Simulation summary

At the RPBE ΔSCF on r²SCAN+rVV10 geometries level, a surface Co atom (bonded to 9 Co, and to S of the adsorbate; 0.1 Å above the adsorbate-free surface's top heavy atom; one of 2 alike) beside intact adsorbed H2S on pristine cobalt (0001) substrate (surface concentration Γ = 1.19 nm⁻²) (remark: its calibration, in a metal, may not carry over; at best metastable, as a reacted form is lower; about the mean of a spin-split line) shows an E<sub>B</sub>(Co 2p3/2) (E<sub>F</sub> = 0, calibrated to one experimental line) of 778.17 eV.
At the r²SCAN+rVV10 level, an F atom (bonded to Mo, and to La of the surface; accepting 2 H bonds from O) of intact adsorbed MoF6 on hydroxylated hexagonal La<sub>2</sub>O<sub>3</sub>(0001) (10.0 OH/nm²) (surface concentration Γ = 0.83 nm⁻²) (remark: one of several forms of this termination; the surface is metastable, as it has a lower form; a bond of the surface opens) shows a bond distance R(F–Mo) of 2.04 Å, an adsorbate–surface F–La bond length of 2.55 Å, a shortest H···acceptor distance among hydrogen bonds accepted from O of 2.08 Å and a height relative to the topmost heavy atom of the surface before adsorption of 0.8 Å.
According to r²SCAN, oxygen interstitial near the interface between monoclinic HfO<sub>2</sub>(001) and amorphous SiO<sub>2</sub> (d = 5.5 Å from interface 1 into a-SiO<sub>2</sub>, bonding: 1 O (q = +2), 2 Si (q = -2)) (remark: one site in one model; a metastable level in HSE06; the defect moves or rebonds away from this site; its depth differs with its charge; the same calculation in HSE06 missed its lab check) has an ε(+1/0) − E<sub>VBM</sub> (monoclinic HfO<sub>2</sub>) of 0.91 eV.
At the RPBE//rev-vdW-DF2 level, the elementary reaction MoO<sub>2</sub>Cl<sub>2</sub>(ads) + SiI<sub>3</sub>(ads) → MoO<sub>2</sub>Cl(ads) + SiClI<sub>3</sub>(ads) on Si-terminated hex-MoSi<sub>2</sub>(10-11) (remark: this method puts whole depositions too far uphill; the surface itself rearranges; an adsorbate has partly split) shows a reaction energy with each species adsorbed separately of 0.17 eV.
According to ωB97M-V/C-PCM//B3LYP-D4, H<sub>2</sub>O<sub>2</sub> cleavage of the Ga-N bond in Ga(NH<sub>2</sub>)<sub>2</sub>(NH<sub>3</sub>)-NHGa(NH<sub>2</sub>)<sub>2</sub>(NH<sub>3</sub>), a cluster model of GaN, in aqueous solution, with the O-O bond of H<sub>2</sub>O<sub>2</sub> left intact (+3 explicit H₂O, c(etchant) = 1 mol/L, metal first coordinates the entering group, alternative to the most favorable path found) (remark: this method missed its lab check; the metal has fewer neighbors than in many solids, so may react far more easily than its film; the metal may hold too few waters; ωB97M-V's barriers on metals are below measured ones; forms with a further bridge, which can be much lower, were left out) has an effective activation Gibbs energy at 25 °C (maximum rise above the lowest preceding minimum, reactants included) of 41.6 kJ/mol.
At the ωB97M-V/SMD//B3LYP-D4 level, the intermediate in the aqueous cleavage of the Hf-N bond of HfF3-NH2 (a cluster model of the oxidised surface of a nitride of Hf) by F⁻ (3 further explicit waters, etchant at 1 mol/L, a path on which the metal first binds the new group; at this point: with the bond whole and a new group other than water on the metal) shows a Wiberg bond order between the central Hf and the leaving N of 0.32, an IAO partial charge of the central Hf of 1.83 e, a leaving-nitrogen IAO charge of -0.81 e and a WBI of the newly formed Hf–O bond of 0.74.
At the HSE06 (relaxed in HSE06) level, an interstitially incorporated O<sub>2</sub> molecule in amorphous indium-gallium oxide (In:Ga molar ratio of 1:5) (adjacent to a void, where the 0 charge state is a spin-triplet O<sub>2</sub> molecule with one O coordinated to In at 2.55 Å and the other to no cation) (remark: a learned potential made the glass; not checked against measurements, and a related check on crystals missed; one site in one model) shows a (-/2-) CTL below the CBM of 0.79 eV.
At the RPBE level, a near-interface C dangling bond with three Si neighbours in SiO<sub>2</sub> on the polar 4H-SiC surfaces (0.8 Å into the 4H-SiC from interface 2, the C face, (000-1), of 4H-SiC against SiO2, total charge 0, reaction: C• + NH3 → C-NH2 + H) (remark: one path at one site in one model; not checked against measurements) shows an initial-state energy relative to the isolated neutral dangling bond and gas-phase NH<sub>3</sub> of 1.78 eV, an energy at the top of the minimum-energy path relative to the unreacted neutral dangling bond and isolated NH<sub>3</sub> of 3.50 eV and a final-state energy relative to the isolated neutral dangling bond and gas-phase NH<sub>3</sub> of 2.83 eV.